Ga1 Li2 Zn1 in F-43m, no. 216 / r²SCAN / states at the Fermi level: 0.22 per eV per atom
As4 Bi3 Sb1 in Pm-3m, no. 221 / r2SCAN+rVV10 / states at the Fermi level: 0.12 per eV per atom
Cu1 In1 Pd2 in P4/mmm, no. 123 / r²SCAN / states at the Fermi level: 0.23 per eV per atom
Au1 Fe1 Pd6 in P4/mmm, no. 123 / r²SCAN / states at the Fermi level: 0.77 per eV per atom
Mg2Ag12Ga7 in P-3 / r²SCAN / states at the Fermi level: 0.30 per eV per atom
Mo1 Pt3 in I4/mmm, no. 139 / r²SCAN / states at the Fermi level: 0.66 per eV per atom
Co1 Fe1 Ga1 Rh1 in F-43m, no. 216 / r²SCAN / states at the Fermi level: 0.19 per eV per atom
La3Pd2Zn2Si4 in Immm / r²SCAN / states at the Fermi level: 0.41 per eV per atom